Simulation summary

Compound  Space group  Functional  Remark  Result
N₃NbTaZr  Imm2  LDA  -  E_form -1.6 eV atom⁻¹
AlHf₄N₂Sc  P6̄m2  PBEsol  -  E_form -1.1 eV atom⁻¹
ordered Ga₀.₇₅Al₀.₂₅P  R3m  revTPSS  -  electron effective mass m* 0.39 m_e
ordered Sn₀.₂₅Si₀.₇₅O₂  C2  r²SCAN  doubtful  hole effective mass (harmonic mean over directions) 4.667 m_e